hybrid DFT (HSE06) predicts that the Al4PAsSb2(010) surface (Cm) (10.4 Å film) has a surface energy of 0.7 J/m2.
WC gives the Ca2MgNi2(100) surface (Immm) (8.3 Å film) a surface energy of 1.2 J/m2.
DFT (r2SCAN) gives the (110) surface of Sc3Ru2Ir (P4/mmm) (4.5 Å film) a surface energy of 2.0 J/m2.
DFT (r2SCAN) predicts that the Hf3P(100) surface (I-4) (10.6 Å film) has a surface energy of 2.1 J/m2.